{"compound": "WReS3Te", "space_group": "P3m1", "method": "r²SCAN+D3(BJ)", "formation energy [eV per atom]": -0.54}
{"compound": "ZrGe₂C₃", "space_group": "Imm2, #44", "method": "DFT-PBEsol", "bulk modulus [GPa]": 161}
{"compound": "HfTiWN₃", "space_group": "I4mm, #107", "method": "DFT-r2SCAN", "volume [Å³ per atom]": 10.6}
{"compound": "W₂MoPt", "space_group": "Pmmm, #47", "method": "MACE-MPA-0 (machine-learned potential)", "formation energy [eV per atom]": 0.05}
{"compound": "LiSc₂NbO₆", "space_group": "R3, #146", "system": "+4.5% (0001) biaxial strain", "method": "MACE-MPA-0 (machine-learned potential)", "remark": "without LO-TO splitting", "highest zone-center phonon frequency [cm⁻¹]": 674}
{"compound": "Cd3SeTe2", "space_group": "Immm", "method": "DFT-r2SCAN", "density of states within about 0.2 eV of the Fermi level [states/eV per atom]": 0.236}
{"compound": "CuGaGe2O6", "space_group": "R3", "system": "on the lattice of CuGaSn2O6", "method": "DFT-PBEsol", "density of states within about 0.2 eV of the Fermi level [states/eV per atom]": 0.722}
{"compound": "half-Heusler YNiBi", "system": "at 2 gigapascals", "method": "PET-MAD-S 1.6 (machine-learned potential)", "volume [Å³ per atom]": 21.9}
{"compound": "In₃Ga₃P₅Bi", "space_group": "Cm, #8", "method": "DFT-r2SCAN", "density [g/cm³]": 5.144, "mean distance to the nearest neighbour [Å]": 2.447, "lattice constant a [Å]": 15.27, "lattice constant b [Å]": 4.100, "lattice constant c [Å]": 9.821, "β of the conventional cell [°]": 105.5}
{"compound": "PbS2", "space_group": "P63mc", "method": "DFT (LDA)", "density of states within about 0.4 eV of the Fermi level [states/eV per atom]": 0.365}
{"compound": "MnAl₂Te₄", "space_group": "I-42m, #121", "system": "+3.38% shear deformation between [001] and [110]", "method": "HISS", "largest spin moment on one atom [μB]": 4.669, "energy relative to the unstrained cell [meV/atom]": 2.121, "shear stress [GPa]": 0.630}
{"compound": "Ba2S3", "space_group": "Cmc21", "method": "DFT-PBEsol", "highest zone-centre vibration of the computed cell [cm⁻¹]": 401.5}
{"compound": "Ta₂V₂WCr", "space_group": "P4mm, #99", "method": "r²SCAN+rVV10", "formation energy [eV per atom]": 0.03}
{"compound": "Sn₃Si₄Ge₇", "space_group": "R3m, #160", "method": "DFT-r2SCAN", "density of states within about 0.4 eV of the Fermi level [states/eV per atom]": 0.050}
{"compound": "1T-HfS2", "space_group": "P-3m1", "system": "at 4.5 GPa", "method": "LMBJ", "calculated smallest direct gap [eV]": 2.320}
{"compound": "akimotoite (MgSiO3)", "space_group": "R-3", "system": "-0.75% uniaxial strain along [1-100]", "method": "DFT-r2SCAN", "static dielectric constant": 9.2, "lab value": "unstrained MgSiO3 (phase not stated): static permittivity 6 (ceramic, at 1 MHz)"}